Simulation summary

The reaction Si-H* + SiH2I2 → Si-SiH2I* + HI (ligand exchange on a hydrogen-ended surface) on H-covered Si(100)-(2×1) at 1 ML (one H per dimer atom) (slab model with a 1.18 nm² lateral cell) was studied in transition-state theory on ωB97M-V//r²SCAN+rVV10 (remark: not checked against measurements), where its log10 of the rate constant of crossing the barrier in s⁻¹ (from the adsorbed state, 300 °C) equals -1.4 and its log10 of the rate constant of crossing the barrier in s⁻¹ (from the adsorbed state, 400 °C) equals 0.7. Within transition-state theory on ωB97M-V//r²SCAN+rVV10 with a CCSD(T) cluster correction, the reaction Si2H6(g) + H* → SiH3* + SiH4(g) (exchange with a surface group; the molecule's Si atom gives one of its own H atoms to the leaving group, and takes the surface's) at a surface Si atom on H-covered Si(001)-2×1, with one Ge atom just under the site (2.36 nm² cell) (remark: not checked against measurements) is found to have a log10 of the rate constant of crossing the barrier in s⁻¹ (from the adsorbed state, 800 °C) of 3.3 and a log10 of the rate constant of crossing the barrier in s⁻¹ (from the adsorbed state, 1000 °C) of 4.8.